{"compound": "(10-10)-oriented hexagonal YNiSn surface", "space_group": "P-62m, No. 189", "system": "12.5 Å thick", "method": "r2SCAN meta-GGA", "work function Φ [eV]": 3.25}